Calculated properties

LAK on r2SCAN geometries gives a Ga atom (bonded to 4 O; 3.50 Å from the defect) at an O vacancy (charge 0; the missing O was bonded to 3 Ga; nearest metals Ga at 1.4 Å, Ga at 1.9 Å, Ga at 2.7 Å, Zn at 3.2 Å and Ga at 3.5 Å) in a-Ga-Zn-O (cation ratio Ga:Zn = 2:1) (remark: such values missed their lab check; a learned potential made the glass) a quadrupole coupling C_Q of ⁷¹Ga of 9.6 MHz.
r2SCAN with a full core hole predicts that an O atom (neighbours Ga at 1.80 Å (which has 4 O), Zn at 1.89 Å (4 O), Zn at 1.95 Å (4 O)) in amorphous mixed oxide of indium, gallium and zinc in the atomic proportions 1:3:6 (undefected host, quenched structure no. 8, broadening width 1 eV, energies corrected to reproduce the experimental peak in ZnO) (remark: such values missed their lab check; a learned potential made the glass) has a peak energy of the O K-edge absorption (5th of 5 peaks) of 545.9 eV.
r2SCAN meta-GGA gives a Ga atom (bonded to 5 O; 2.53 Å from the defect) at an O vacancy (charge +2; the missing O was bonded to 1 In and 2 Ga; nearest metals Ga at 2.5 Å, In at 2.7 Å, In at 3.4 Å, Ga at 3.6 Å and Ga at 3.7 Å) in a-In-Ga-O (cation ratio In:Ga = 1:5) (remark: such values missed their lab check; a learned potential made the glass; includes a lasting rearrangement of the glass) a quadrupole coupling C_Q of ⁷¹Ga of 34.4 MHz and a field-gradient asymmetry η of 0.22.
LAK ΔSCF on r2SCAN geometries predicts that a Zn atom (neighbours O at 1.91, 1.98, 2.00 and 2.04 Å; nearest metal Ga at 3.11 Å; 2.27 Å from the defect) at interstitial H (charge +1; as a hydroxyl; nearest metals Zn at 2.3 Å, Ga at 2.3 Å, Zn at 2.4 Å, Ga at 2.6 Å and Ga at 2.6 Å) in amorphous Ga-Zn oxide (Ga:Zn = 1:1) (remark: not checked against measurements; a learned potential made the glass; without the cell's charged background, about 0.2 eV higher per unit of positive charge) has a core-level Zn 2p binding-energy shift (relative to its element's mean in the defect-free film) of 0.12 eV.
r2SCAN on HSE06 geometries predicts that Al on Zr's site next to La on Zr's site in monoclinic ZrO2 in P21/c (charge -1, spin 1/2, about C1 symmetry, nucleus: Zr with 7 O at 2.02 to 2.34 Å, 3.62 Å from the atom with the most spin) (remark: this charge is never the stable one; the isotropic part lacks core polarization; in a test radical the isotropic part was over 25% off the all-electron value) has an axial ⁹¹Zr hyperfine coupling b (A∥ = a + 2b) of -0.94 MHz.
PBEsol on r2SCAN geometries predicts that silicon diffusing by the vacancy mechanism in cubic intermetallic RuTi in No. 221 (substitutional on the Ru site, paired with V_Ru) (remark: not checked against measurements; a structure wasn't relaxed in its final electronic state; an upper bound; activation energies built on it missed their lab check) has a migration barrier (in all three dimensions) of 4.02 eV and a top of the highest hop in which the guest moves (above the lowest guest-vacancy pair) of 2.26 eV.
PBE0-D3(BJ)/SMD//B3LYP-D4 predicts that the O–O-preserving pathway for Ge–N cleavage by H2O2(aq) in a GeF3-NH2 cluster representing the oxidized surface of germanium nitride (with 3 extra explicit water molecules and 1 M etchant, via an associative route) (remark: this method missed its lab check) has a Gibbs energy barrier at 25 °C (largest rise from the reactants or any minimum reached first) of 80.6 kJ/mol and a log10 of the Eyring rate per bond in s⁻¹ (25 °C, 1 mol/L of etchant) of -1.3.
HSE06 hybrid DFT gives the (Al_{Ga}–Ca_{Ga}) defect complex in wurtzite GaN (charge 0, spin 1/2, about C1 symmetry, nucleus: N with 4 Ga at 1.92 to 1.96 Å, 2.89 Å from the atom with the most spin) a principal ¹⁴N hyperfine value (smallest in size) of 0.54 MHz, a principal ¹⁴N hyperfine value (middle in size) of 0.55 MHz, a principal ¹⁴N hyperfine value (largest in size) of 10.8 MHz and a core-polarization part of the isotropic ¹⁴N hyperfine coupling of -3.38 MHz.
HSE06 hybrid DFT gives a Hf_{Sb} center in monoclinic BiSbTe3 in No. 10 (alloy with an ordered atomic arrangement) a distance from the Hf atom to its nearest neighbour, Te (charge +1) of 2.91 Å and a displacement of the Hf atom from the lattice site (charge +1) of 0.17 Å.
TASK on r2SCAN geometries predicts that S-doped cubic BN (F-43m) with 3.12% of the N sites substituted (2.7×10²¹ cm⁻³) (neutral dopants arranged periodically, fixed undoped r2SCAN cell, without spin-orbit interaction) (remark: not checked against measurements) has a mean energy of the S d level in the conduction band (above the valence band edge) of 7.56 eV, a bottom of the S d level in the conduction band (above the valence band edge) of 7.33 eV, a top of the S d level in the conduction band (above the valence band edge) of 7.75 eV, a filling of the S d level in the conduction band of 0.0 % and a share on S of the S d level in the conduction band of 29 %.
HSE06 on r2SCAN geometries gives an O atom (bonded to 2 In and 2 Ga; 2.31 Å from the defect) at an O vacancy holding one H (charge -1; as H on metal; the missing O was bonded to 1 In and 2 Ga; nearest metals Ga at 1.7 Å, Ga at 1.9 Å, In at 1.9 Å, In at 3.2 Å and In at 3.3 Å) in a-In-Ga-O (cation ratio In:Ga = 2:1) (remark: such values missed their lab check; a learned potential made the glass; it may ionize in a larger cell; metals trap two of the electrons, and in HSE06 such forms are almost never as stable as charge +1; the sign means little, as η is near 1) a quadrupole coupling C_Q of ¹⁷O of -2.35 MHz.
rev-vdW-DF2 gives the band of the C-C stretch of CH3 bonded to C (one mode per cell) at the reacting site before the step Et* → CH2=CH2* + H* (earlier: Et is adsorbed alone) on pristine Ru(0001) (simulation cell of 1.0 nm²) (remark: such values missed their lab check in r2SCAN+rVV10) a harmonic wavenumber of 943 cm-1.